First-principles data

(110) SnP surface (I4mm, #107), t_film = 8.1 Å
functional: GGA-PBEsol
surface energy γ: 0.61 J/m2

MgIn2SnN4 (Pm)
functional: MACE-MPA-0 (machine-learned potential)
mean atomic volume: 15.2 Å³/atom

Li (Im3̄m, #229), neutral interstitial carbon (Cᵢ), supercell size: 54 atoms, reference: pure elements
functional: PET-OMAD-S (machine-learned potential)
formation energy: 1.69 eV

CoFeSi₄ (R3̄m, #166)
functional: GGA-PBE
N(E) within ~0.4 eV of E_F: 0.575 states/eV per atom

(110) TiHfO₄ surface (I4₁/amd, #141), t_film = 7.1 Å
functional: GGA-PBEsol
mean distance to the closest neighbouring atom: 1.866 Å
film thickness (nucleus to nucleus): 6.731 Å
shortest interatomic contact: 1.802 Å

(010) MnP-type PdSi surface (Pnma, #62), t_film = 6.9 Å
functional: PET-OMAD-S (machine-learned potential)
surface energy γ: 1.52 J/m2

wurtzite CdS (P63mc), (10-10) surface, 10.7 Å film
functional: GGA-PBEsol
mean distance to the closest neighbouring atom: 2.467 Å
film thickness (nucleus to nucleus): 8.761 Å
shortest interatomic contact: 2.401 Å

CrB-type NbB (Cmcm), (001) surface, 9.5 Å film
functional: GGA-PBEsol
remark: doubtful: it includes the strain energy of another functional's geometry
surface energy γ: 3.55 J/m2

Ge₂PBr, freestanding sheet
functional: GGA-PBEsol
electron affinity (EA): 4.41 eV

BiSbSeTe₂, silicon incorporated on the antimony sublattice (SiSb) in a sheet, 1 in every 4 substituted
functional: GGA-PBEsol
remark: doubtful: the moment doesn't fit the electron count, so bands are partly filled on this k-mesh
M_tot per cell: 0.778 Bohr magnetons
largest local magnetic moment (spin contribution): 0.113 Bohr magnetons

(112̄0) Ti₂CN surface (R3̄m, #166), t_film = 6.1 Å
functional: PET-MAD-S 1.6 (machine-learned potential)
surface energy γ: 3.44 J/m2

Li2CaSiO4 (I-42m), (100) surface, 7.6 Å film
functional: GGA-PBEsol
electron affinity (EA): 3.24 eV

Ti₃HfO₈ (C222, #21), vanadium incorporated on the titanium sublattice (site 1 of 2), 1 in every 9 substituted
functional: GGA-PBEsol
cell length a: 5.393 Å
lattice parameter b: 9.834 Å
c: 5.401 Å
average distance from the dopant site to its 6 nearest neighbors: 1.940 Å
per-atom volume change ΔV/V_0: -0.266 %

galena (PbS), (001) surface plane, t_film = 9.0 Å
functional: GGA-PBE
mean distance to the closest neighbouring atom: 2.900 Å
film thickness (nucleus to nucleus): 5.833 Å
shortest interatomic contact: 2.884 Å

(100) CuZrSiAs surface (P4/nmm, #129), t_film = 5.5 Å
functional: LDA
N(E) within ~0.2 eV of E_F: 0.653 states/eV per atom

RuLiF₆ (R3̄, #148), iridium incorporated on the ruthenium sublattice (IrRu), 1 in every 4 substituted
functional: GGA-PBE
M_tot per cell: 11 Bohr magnetons
largest local magnetic moment (spin contribution): 2.084 Bohr magnetons

HfTi3N4 (C2/m)
functional: GGA-PBEsol
mean atomic volume: 9.9 Å³/atom

Hf2Ti2C3N (R-3m)
functional: PET-OMAD-S (machine-learned potential)
mean atomic volume: 10.9 Å³/atom

PdPt3 (Pm-3m), (111) surface, 9.1 Å film
functional: GGA-PBE
remark: doubtful
N(E) within ~0.2 eV of E_F: 1.868 states/eV per atom

Pb₃SnO₄ (I4mm, #107), freestanding sheet, 2 layers thick
functional: r²SCAN
remark: doubtful
electron affinity (EA): 3.17 eV

ZrHfSi₂O₈ (I4̄m2, #119)
functional: GGA-PBE
mean atomic volume: 11.1 Å³/atom

3R-MoSe₂, freestanding sheet, 1L
functional: PBE0@PBE
E_vac − E_VBM: 5.85 eV

HfZrN2 (Pmma), C substituting for N (next to 4 Hf and 2 Zr), 1 in 16
functional: r²SCAN
remark: doubtful: it includes the strain energy of another functional's geometry
ΔE_sub: 1.90 eV

InAlAsSb (R3m), (11-20) surface, 8.7 Å film
functional: GGA-PBE
mean distance to the closest neighbouring atom: 2.595 Å
film thickness (nucleus to nucleus): 7.755 Å
shortest interatomic contact: 2.488 Å